Simulation summary

diamond cubic Si, pair made of a substitutional Au atom and a substitutional In atom, charge 0, spin 1, about C3v symmetry, nucleus: Si with 3 Si at 2.33 to 2.35 Å and 1 In at 2.54 Å, 4.26 Å from the atom with the most spin, mean of 3 alike by PBEsol on HSE06 geometries (remark: the ground state is unsure) → atomic spin population (Voronoi partitioning) 0.044 electrons
initially bare Al(110), then modified (added Br: 8.9 per nm²), recoil ejection of Br from the surface, kick along the outward normal to the Br atom, which has 1 Br-Al bond to the surface and is outermost, 0.90 nm² cell at 0 K, one trajectory after a recoil of 2.707 eV, the departing fragment being the kicked atoms with any ligands that hung on them, less any that have broken away by r²SCAN molecular dynamics → maximum decelerating force on the outgoing fragment 1.94 eV/Å, Δz of the departing fragment at the maximum restoring force 1.93 Å
m-HfO2, pair made of O-site C and the O vacancy, 4-fold Hf-coordinated O site (mean distance 2.20 Å) and 3-fold Hf-coordinated O site (mean distance 2.08 Å), total magnetic moment 1 μB for q = -1 and 0 μB for q = -2, metastable configuration for q = -2 by HSE06 (remark: such barriers missed their lab check, and real ones can be far lower) → ΔE_b for electron capture, q = -1 (classical, from potential energy curves along the configuration coordinate) 0.01 eV, Marcus activation energy for electron capture by the defect in charge state -1 0.01 eV
(101) face of alpha-cristobalite SiO2 carrying 4.9 hydroxyls per square nanometre as single silanols, Cl atom (in C6H18Cl2GeSbSi2; bonded to Ge; accepting an H bond from O; one of 2 alike) of the adsorbed product of the step O-GeCl3* + Sb(SiMe3)3 → O-GeCl2(Sb(SiMe3)2)* + SiMe3Cl (earlier: GeCl4 binds at O-H and loses Cl as HCl), θ = 0.61 nm⁻² by HSE06 ΔSCF on r²SCAN+rVV10 geometries (remark: its lab check passed, but had no case like this; the product may have lower forms; less sure, as electrons probably drifted into a level that the hole pulls down) → BE(Cl 2p3/2) relative to E_vac of the surface prior to adsorption (single-line experimental calibration) 205.15 eV
reaction Ru(CO)4* → Ru(CO)3* + CO* on Ru/Si-terminated CsCl-type RuSi(110) precovered with 6.2 CH3 per nm², surface cell area 0.97 nm² by harmonic transition-state theory on rev-vdW-DF2 (remark: this method missed its lab check on clean surfaces' barriers; the surface itself rearranges; the layer rearranges into a higher form than its reference, and a lower one may exist; no saddle, as the path falls straight to the products; may be too fast, as any rise to the separated fragments isn't counted) → log10 of the unblocked reaction probability per gas-surface encounter at 300 °C (no blocking by the layer) 0.0
amorphous In-Zn mixed oxide with a molar In-to-Zn ratio of 5:1, Zn atom (bonded to 5 O; to 4 O without the defect; 2.65 Å from the defect) at an O vacancy holding one H (charge +1; as H on metal; the missing O was bonded to 2 In and 1 Zn; nearest metals Zn at 1.9 Å, In at 2.2 Å, In at 2.6 Å, Zn at 2.7 Å and In at 3.3 Å) by r2SCAN (remark: such values missed their lab check; a learned potential made the glass; includes a lasting rearrangement of the glass) → zinc-67 quadrupolar coupling C_Q -19.6 MHz, asymmetry parameter η of the electric field gradient tensor 0.41
WC (P-6m2), W-site Ta, Δμ_i ≤ 0 and vacancy E_f ≥ 0 as the only bounds on the rich limits, no limits from other compounds by optB86b-vdW on r²SCAN geometries (remark: not checked against measurements) → heat of solution of bulk tantalum at the W-rich limit -0.16 eV, heat of solution of bulk tantalum at the C-rich limit -0.65 eV
diffusion of gold in bulk iridium by RPBE (remark: the same calculation in r2SCAN missed its lab check) → Q_d, including any defect formation 3.72 eV